First-principles data

Crystal  Symmetry  System  Theory  Remark  Result  observed
barium platinum oxide Ba4Pt6O19  I23, cubic  (100) face  DFT (r2SCAN)  -  work function Φ 5.5 eV  -
In4P3N9  P21, monoclinic  -  hybrid DFT (HSE06)  -  computed direct band gap 2.99 eV; bandgap calculated with spin–orbit coupling (SOC) 2.59 eV; ρ 5.36 g/cm^3; E_compound − E_competing phases 107 meV/atom  -
MoP2S  P-1, triclinic  -  DFT (r2SCAN)  -  ρ 4.33 g/cm^3; E_compound − E_competing phases 152 meV/atom; cohesive energy (E_coh) 4.30 eV per atom; D(EF) 0.09 per eV per atom  -
bismuth gold tantalum oxide Bi12AuTa3O28  P1, triclinic  -  hybrid DFT (HSE06)  -  V/N 16 Å³ per atom  -
lithium nickel titanium oxide Li3Ni2TiO6  C2, monoclinic  -  r²SCAN+U  -  net magnetization 0.0 μB/atom  -
NiAs-type BaO  P63/mmc  -  r²SCAN+rVV10  -  ρ 6.30 g/cm^3; E_compound − E_competing phases 9 meV/atom; cohesive energy (E_coh) 5.36 eV per atom  BaO (Fm-3m): cohesive energy 235 kcal/mol (six-coordinate structure); BaO (cubic, Fm-3m): density 5.992 g/cm³ (single crystal, 298 K)
PbTlSbO6(10-11) surface  P312, trigonal  -  DFT (r2SCAN)  -  γ_surf 0.9 J m⁻²  -
scandium tungsten oxide Sc2W3O12  R-3c, rhombohedral  -  DFT (r2SCAN)  -  net magnetization 0.0 μB/atom  -
Mn2Pd5Pb  C2/m  -  DFT (r2SCAN)  -  B0 138 GPa  -
GaNaSiO4(11-20) surface  R3, rhombohedral  -  DFT (r2SCAN)  -  γ_surf 1.1 J m⁻²  -
HfMgGe3O9  P-1, triclinic  -  DD-r²SCANH with spin-orbit coupling  -  computed band gap 5.7 eV  -
CdNb2Ti4B10O2  P-6m2, hexagonal  -  DFT (r2SCAN)  -  ρ 5.56 g/cm^3; E_compound − E_competing phases 66 meV/atom; cohesive energy (E_coh) 6.52 eV per atom; D(EF) 0.23 per eV per atom  -
AlNaGeSe4  I-4, tetragonal  -  hybrid DFT (HSE06)  -  computed direct band gap 3.14 eV; bandgap calculated with spin–orbit coupling (SOC) 2.91 eV  -
lead gallium fluoride PbGaF7  Imma, orthorhombic  -  SCAN  -  net magnetization 0.0 μB/atom  -
silver zinc gallium telluride AgZnGaTe3  Cm, monoclinic  -  r²SCAN+rVV10  -  Eb (hydrogenic donor) 9.2 meV; orbit radius of a donor electron in the hydrogenic model 66.2 Å; effective static dielectric constant seen by a point charge 11.8  -
scandium zirconium copper arsenide ScZrCu2As3  P21/m, monoclinic  (101) face  DFT (r2SCAN)  -  work function Φ 4.4 eV  -
Ti2Ta3W2N8  P63/mmc  -  DFT (r2SCAN)  the magnetic order is undecided  net magnetization 0.0 μB/atom  -
beryllium aluminum tantalum oxide BeAl7Ta16O48  Cmmm, orthorhombic  -  DFT (r2SCAN)  -  G 127 GPa; Young modulus 327 GPa  -
NiSnF8  P-1  -  r²SCAN+rVV10  -  computed band gap 0.9 eV  -
Ti2Mo2ZnC3  P63/mmc  -  DFT (r2SCAN)  -  net magnetization 0.0 μB/atom  -
ZnTiN2  Pna21  -  DFT (r2SCAN)  -  ρ 4.90 g/cm^3; E_compound − E_competing phases -57 meV/atom; cohesive energy (E_coh) 5.00 eV per atom  -
molybdenum cadmium lead boride Mo4CdPbB4  I-42m, tetragonal  -  DFT (r2SCAN)  -  V/N 13 Å³ per atom  -
ScSn3  Cmcm  -  DFT (r2SCAN)  -  V/N 25 Å³ per atom  -
high-temperature GeSe2  -  arsenic atom occupying a selenium lattice site (As_{Se})  the study of a defect (r²SCAN+rVV10, along one configuration coordinate)  -  Huang–Rhys parameter S of the defect center 11.1; RT width of the acceptor PL band 0.29 eV  -